Computed values

HISS run on S-substituted N dangling bond (three Ga back-bonds) near the Si3N4/polar GaN interface, 1.1 Å from the Si3N4/N-face GaN(000-1) interface (interface 2), on the GaN side (remark: one site in one model; not checked against measurements) finished: passivation reaction energy (negative if exothermic) exchanging atoms with orthorhombic S8 and N2 molecules (Fermi level at mid-gap of GaN) = -1.97 eV
HISS run on •N≡Al2Ga dangling bond with the N replaced by S, near the interface of SiO2 on polar-face Al0.25Ga0.75N, 1.0 Å from the SiO2/N-face Al0.25Ga0.75N(000-1) interface (interface 2), on the Al0.25Ga0.75N side (remark: one site in one model; not checked against measurements) finished: passivation reaction energy (negative if exothermic) exchanging atoms with orthorhombic S8 and N2 molecules (Fermi level at mid-gap of Al0.25Ga0.75N) = -1.17 eV